First-principles data

formula	system	theory	remark	thermochemical threshold at 0 K [eV]
the gas-phase dissociative electron attachment e⁻ + PhCHO → Ph + HCO⁻	parent molecule: benzaldehyde	ωB97M-V//ωB97X-D3(BJ)	not checked against measurements	3.87